| crystal | case | theory | remark | result |
|---|---|---|---|---|
| a-InGaO (In:Ga = 1:2) | O atom (bonded to 1 In and 2 Ga at 1.88 to 2.08 Å), non-defective cell, melt-quench realization 8 | r2SCAN with semicore states | such values missed their lab check; a learned potential made the glass | ¹⁷O quadrupole coupling constant (C_Q) 4.74 MHz |
| W atom inserted into amorphous GeS₂ | Fermi level at the middle of the band gap | PBEsol on r2SCAN geometries | not checked against measurements; a learned potential made the glass; no lower charge was tried; the guest binds to a flaw of the glass in some cells | thermodynamically stable charge state 0.00 e |